crystal, symmetry, case, functional, shortest S-Cu interatomic distance [angstrom], S off-site displacement [angstrom]
copper, "Fm-3m, no. 225", "W-S complex formed by replacing two Cu atoms with one W and one S, 108-site supercell, 3.96 Å apart, on lattice sites 3.57 Å apart, sharing no host neighbours", r2SCAN meta-GGA, 2.37, 0.33